Formula, Symmetry, System, Theory, Ir Mössbauer shift δ (w.r.t. Ir metal) [mm/s]
Sc2MgIr, "P4/mmm, tetragonal", 193Ir Mössbauer spectrum, r²SCAN, 1.56
Sc2IrO6, "P4_2/mnm, tetragonal", 193Ir Mössbauer spectrum, r²SCAN, 0.81
Sr2LaIrO6, P21/c, 193Ir Mössbauer spectrum, r²SCAN, -0.07
AgIrSbO6, "P-31c, trigonal", 193Ir Mössbauer spectrum, r²SCAN, 0.39